TaWMo (space group Fmm2), -3% biaxial strain in the (001) plane; PBE; density of states within about 0.2 eV of the Fermi level 0.472 states/eV per atom; mean Fermi velocity 7.990 10⁵ m/s; energy relative to the unstrained cell 41.39 meV/atom; mean in-plane stress, positive in tension -13.69 GPa